First-principles data

According to r2SCAN, the neutral S vacancy (next to 1 Ge and 2 Sn) in monoclinic SnGeSSe (Pm) (32-atom cell, chemical potentials of the pure elements) (remark: doubtful: it includes the strain energy of another functional's geometry) has a defect formation enthalpy ΔH$_{f}$ of 2.39 eV.